With r2SCAN with half a core hole, we obtain for an O atom (of a hydroxyl; neighbours Ga at 2.02 Å (which has 6 O), In at 2.23 Å (5 O), In at 2.48 Å (5 O); H at 0.981 Å; 0.98 Å from the defect) at interstitial H (charge +1; as a hydroxyl; nearest metals In at 2.3 Å, Ga at 2.4 Å, In at 2.5 Å, Ga at 2.6 Å and Ga at 2.9 Å) in amorphous InGaZnO4 (1 eV broadening, energy scale calibrated to ZnO's measured peak) (remark: such values missed their lab check; a learned potential made the glass) an onset energy of the oxygen K-edge NEXAFS spectrum at the 0.25 Mb level of 533.42 eV, a center of gravity of the O K-edge absorption from 528 to 548 eV of 540.06 eV, an O K-edge XAS peak position (1st of 3 peaks) of 534.4 eV, an energy position of oxygen K-edge XANES peak 2 of 3 of 537.0 eV and a hν at O K-edge XAS peak 3 of 3 of 540.3 eV.